First-principles data

formula, system, functional, Mo 4d weight in the hole orbital created by vertical ionization [%], O 2p weight in the hole orbital created by vertical ionization [%], C 2p weight in the hole orbital created by vertical ionization [%], root-mean-square radius of the orbital emptied on vertical ionisation [Å]
gaseous Mo(CO)4(py), name: tetracarbonyl(pyridine)molybdenum, ωB97M-V//ωB97X-D3(BJ), 64, 19, 14, 1.8